Simulation summary

Crystal, Case, Functional, Remark, Isotropic ¹⁷O hyperfine constant a_iso [MHz], ¹⁷O hyperfine principal value (smallest in magnitude) [MHz], Intermediate-magnitude ¹⁷O A-tensor principal component [MHz], Largest-magnitude ¹⁷O A-tensor principal component [MHz]
a-InGaZnO₄, "O atom (neighbours Ga at 1.81 Å (which has 4 O), Zn at 1.92 Å (4 O), Zn at 2.04 Å (5 O); 2.57 Å from the defect) at interstitial H (charge 0; as H on metal; nearest metals Zn at 1.7 Å, In at 2.2 Å, Ga at 2.7 Å, Ga at 3.1 Å and Ga at 3.2 Å)", LAK on r2SCAN geometries, a learned potential made the glass; the structure isn't a minimum in HSE06; this form is never the stable one in HSE06, -20.2, 1.8, 2.2, -64.7
"amorphous mixed oxide of indium, gallium and zinc in the atomic proportions 2:1:1", "O atom (neighbours In at 2.17 Å (which has 5 O), In at 2.22 Å (6 O), In at 2.27 Å (6 O), In at 2.28 Å (6 O); 4.55 Å from the defect) at an O vacancy holding one H (charge 0; as H on metal; the missing O was bonded to 1 In, 1 Ga and 1 Zn; nearest metals Zn at 2.0 Å, Ga at 2.2 Å, In at 2.2 Å, Ga at 3.0 Å and Zn at 3.5 Å)", LAK on r2SCAN geometries, not checked against measurements; a learned potential made the glass; the structure isn't a minimum in HSE06; it may ionize in a larger cell; this form is never the stable one in HSE06, -30.1, -23.8, -24.0, -42.5
amorphous In-Ga-Zn oxide (In:Ga:Zn = 1:1:2), "O atom (neighbours Ga at 1.88 Å (which has 4 O), In at 2.05 Å (5 O), In at 2.18 Å (4 O); 2.8 Å from the defect) at an O vacancy (charge +1; the missing O was bonded to 3 In and 1 Zn; nearest metals Zn at 1.9 Å, In at 2.1 Å, In at 2.4 Å, In at 2.7 Å and Zn at 3.6 Å)", HSE06 on r2SCAN geometries, not checked against measurements; a learned potential made the glass; it may ionize in a larger cell; this form is never the stable one in HSE06, -134, -124, -124, -156
amorphous In-Ga-Zn oxide (In:Ga:Zn = 1:1:4), "O atom (neighbours Zn at 1.95 Å (which has 4 O), Zn at 1.98 Å (5 O), Zn at 2.03 Å (5 O), Zn at 2.12 Å (4 O); 2.5 Å from the defect) at interstitial H (charge 0; as H on metal; nearest metals Zn at 1.7 Å, Zn at 2.0 Å, Zn at 3.0 Å, Zn at 3.2 Å and In at 3.3 Å)", r2SCAN meta-GGA, a learned potential made the glass; the structure isn't a minimum in HSE06; this form is never the stable one in HSE06, -36.2, -8.8, -8.9, -90.8